rev-vdW-DF2//PBE0-D3(BJ) gives the gas-phase reaction Al(EtCp)(CH3)2 → Al(CH3)3 + cyclo[C(CH2)CHCHCHCH] (remark: not checked against measurements) a reaction enthalpy at 298 K of 138.4 kJ/mol.
RPBE//r2SCAN+rVV10 gives the reaction N-AlMeCl* + H → N-AlCl(CH2)* + H2 (hydrogen abstraction by a radical; following N-H* + AlMe2Cl → N-AlMeCl* + CH4; the grafted Al is bonded to one N and one NH2 of the surface) on AlN(101̄0) passivated with one NH₂ group per top-layer Al and one H atom per top-layer N (cell area 0.93 nm²) (remark: not checked against measurements) a reaction energy (from the separated reactants to the separated products) of -0.27 eV, a reaction energy (from the separated reactants to the adsorbed products, before desorption) of -0.24 eV and a desorption energy of the gaseous product of -0.02 eV.
transition-state theory on r2SCAN+rVV10 predicts that the reaction In(CH3)3(g) + H* → In(CH3)2* + CH4(g) (exchange with a surface group; the molecule's C atom bonds to the surface group's H atom, and the rest of the molecule stays on the surface) at a surface P atom on H-covered GaP(001)-2×2 (one H per dimer, 1.18 nm² cell) (remark: not checked against measurements) has a log10 of the rate of crossing the barrier in s⁻¹ (from the gas at 1 Torr, per free site, 400 °C) of 1.0, a log10 of the rate of crossing the barrier in s⁻¹ (from the gas at 1 Torr, per free site, 550 °C) of 0.9, a log10 of the rate of crossing the barrier in s⁻¹ (from the gas at 1 Torr, per free site, 700 °C) of 0.8, a log10 of the rate constant of crossing the barrier in s⁻¹ (from the adsorbed state, 400 °C) of 6.8, a log10 of the rate constant of crossing the barrier in s⁻¹ (from the adsorbed state, 550 °C) of 7.9 and a log10 of the rate constant of crossing the barrier in s⁻¹ (from the adsorbed state, 700 °C) of 8.6.
r2SCAN meta-GGA gives Zr₅Sb₃S in P6₃/mcm a lattice constant a of 8.463 Å and a lattice constant c of 6.090 Å.